Simulation summary

crystal & space group & case & method & remark & result \\
\hline
Rb$_4$K$_2$AsBi & P3m1, No. 156 & - & MACE-MPA-0 (machine-learned potential) & - & Hill shear modulus 3.59 GPa; Young's modulus (Voigt–Reuss–Hill average) 9.64 GPa; highest Γ-point phonon frequency of the simulation cell 108.6 1/cm; energy of mixing ΔE$_{mix}$ (reference states: K$_6$AsBi and Rb$_6$AsBi, both in space group P-6m2) 14.56 meV/atom; Poisson's ratio (Voigt–Reuss–Hill average) 0.344; polycrystalline longitudinal sound velocity 2.190 km s⁻¹ \\
AlB2-type ZrB$_2$ & - & (10-11) slab, 12.9 Å thick & HSE06 hybrid DFT & - & electronic density of states near the Fermi level (within about 0.2 eV) 0.159 states/eV per atom \\
P2S7 & P-1 & - & DFT-LDA & - & theoretical max. energy gap near E$_F$ 1.867 eV; theoretical HOMO-LUMO energy gap ΔE$_{HL}$ 1.867 eV \\
trirutile VTa$_2$O$_6$ & - & substitutional magnesium impurity at the tantalum site, 1 out of 8 & Hartree-Fock & not the ground state & total spin magnetic moment of the cell 9 μ_B; max. atomic spin moment m$_s$ 2.401 μ_B \\
Ti$_2$Hf$_3$S$_5$Se$_5$ & Cm, No. 8 & isolated sheet, 1-layer slab & r²SCAN+D3(BJ) & - & mean NN distance 2.513 Å; vertical distance between the top and bottom atoms 3.271 Å; unit cell dimension a 3.621 Å; unit-cell parameter b 31.23 Å \\
IrPtGe2 & P21/m & (010) surface, 3.7 Å film & WC & - & work function 4.6 eV \\
GaInV$_4$C$_2$ & P-6m2, No. 187 & (11-20) slab, 4.4 Å thick & HSEsol & - & work function 4.3 eV \\
Ga$_2$In$_4$AsSb$_5$ & P3m1, No. 156 & neutral gallium antisite on the antimony site (site 4 of 5), 36-atom supercell, referenced to the pure elements & r2SCAN meta-GGA & doubtful & formation energy E$_f$ 1.2 eV \\
B20 NiSi & - & substitutional tin impurity at the silicon site, doped with 12.5% tin & DFT (PBEsol) & - & electronic density of states near the Fermi level (within about 0.4 eV) 0.379 states/eV per atom \\
NbTa$_4$Ti$_2$ & P-1, No. 2 & neutral tantalum antisite on the titanium site, 35-atom supercell & r²SCAN+SOC & - & electronic density of states near the Fermi level (within about 0.4 eV) 1.325 states/eV per atom \\
1T-VSe$_2$ & - & substitutional molybdenum impurity at the vanadium site, 1 out of 9 & rVV10 & - & total spin magnetic moment of the cell 0.000 μ_B; max. atomic spin moment m$_s$ 0.000 μ_B \\
RuMnTiSi & F-43m, No. 216 & neutral carbon interstitial defect, 32-atom supercell, referenced to the pure elements & DFT (PBEsol) & - & formation energy E$_f$ 1.2 eV \\